[r2SCAN with HSE06 band edges] wurtzite GaN [#186], substitutional silver on the gallium site: highest stable charge = 1 e, lowest stable charge = -2 e
[r2SCAN+rVV10 with HSE06 band edges] ordered In0.75Al0.25As [#215], tantalum at an interstitial site, chemically ordered alloy (remark: a lower state may be missing; a charge may not be stable; a further charge may be stable): highest stable charge = 5 e
[r2SCAN with HSE06 band edges] 3C-SiC [#216], substitutional scandium on the silicon site (remark: a further charge may be stable; this method missed its lab check): highest stable charge = 0.00 e, lowest stable charge = -1 e
[DD-RSH-CAM] wurtzite InN [P63mc], Cr on In's site (remark: a further charge may be stable; this method missed its lab check): highest stable charge = 1 e, lowest stable charge = 0.00 e